Calculated properties

r²SCAN+U run on Mn2AsO6 in P321 finished: magnetic moment = 0.8 Bohr magnetons per atom
HSE06 hybrid DFT run on CuDy2CsS4 in Cmcm (remark: 4f levels left out) finished: calculated band gap = 2.0 eV
r²SCAN+rVV10 run on C10H12BrNO3S in P2_1 finished: hull distance = 282 meV per atom, cohesive energy per atom = 4.61 eV/atom, theoretical density = 1.80 g/cm³
r2SCAN meta-GGA run on Ir7Sc in Fm-3m finished: 3d-projected electron count per Sc site in the occupied bands = 2.0, occupied Sc 3d band center relative to the Fermi level = -3.39 eV, 5d-projected electron count per Ir site in the occupied bands = 7.9, occupied Ir 5d band center relative to the Fermi level = -3.58 eV
r²SCAN with spin–orbit coupling run on Zr2HfS6 in C2/m finished: r2SCAN band gap with spin-orbit coupling = 1.21 eV
r2SCAN meta-GGA run on In2AgSr3Ba3 in P-62m finished: magnetic moment = 0.1 Bohr magnetons per atom
r2SCAN meta-GGA run on TaP2O7 in Pa-3 finished: 5d-projected electron count per Ta site in the occupied bands = 2.4, centroid of the occupied Ta 5d PDOS (E_VBM = 0) = -5.87 eV, 3p-projected electron count per P site in the occupied bands = 0.9, centroid of the occupied P 3p PDOS (E_VBM = 0) = -9.33 eV, 2p-projected electron count per O site in the occupied bands = 4.7, centroid of the occupied O 2p PDOS (E_VBM = 0) = -7.15 eV
r2SCAN meta-GGA run on RhTl2F6 in P-3m1 finished: energy offset ΔE to the next same-spin valence band = 0.00 eV